Simulation summary

| formula | space group | case | method | remark | result |
|---|---|---|---|---|---|
| inverse Heusler CoFe2Ge | - | Ru on the Ge site, substituted fraction x = 1/8 | GGA-PBEsol | doubtful | net magnetic moment of the simulation cell (spin only) 42.56 Bohr magnetons |
| ZnSr2Si2O7 | P-421m, tetragonal | Sb on the Zn site, substituted fraction x = 1/4 | r²SCAN | - | net magnetic moment of the simulation cell (spin only) 1 Bohr magnetons; max. atomic spin moment ms 0.190 Bohr magnetons |
| MgCd5Se2Te4 | P3m1 | Sb substituting for Te (site 3 of 4), 1 in 12 | r²SCAN | doubtful: the moment doesn't fit the electron count, so bands are partly filled on this k-mesh | net magnetic moment of the simulation cell (spin only) 0.556 Bohr magnetons; max. atomic spin moment ms 0.176 Bohr magnetons |
| Sc2InN3 | C2/c | neutral Sc vacancy (site 1 of 2), 36-atom cell | LDA | doubtful: the moment doesn't fit the electron count, so bands are partly filled on this k-mesh | net magnetic moment of the simulation cell (spin only) 1.665 Bohr magnetons; max. atomic spin moment ms 0.264 Bohr magnetons |